Computed values

- Sr2Ni3Si2 in No. 51: r²SCAN Ni–Si nearest-neighbor distance 2.25 angstrom, Sr–Ni nearest-neighbor distance 2.88 angstrom, Sr–Si nearest-neighbor distance 3.23 angstrom
- NaCdAuTe2 in No. 49: r²SCAN + SOC energy separation of the spin-split valence bands 0.00 meV, α (VB spin splitting) 0.00 eV Å, conduction-band spin splitting 0.00 meV, k-linear conduction-band spin-splitting coefficient 0.00 eV Å
- SrScPt2Zn in No. 119: r²SCAN wavelength at the reflectance minimum 530 nm, reflectance R(λ_dip) 40 %
- Mn2Cu3Sb4 in No. 194: r²SCAN V_zz at the Cu nucleus 1.70 ×10²¹ V/m², η of the EFG at Cu 0.38, unsigned quadrupole coupling constant (QCC) of Cu 9.05 MHz, highest nuclear quadrupole resonance frequency of copper 4.63 MHz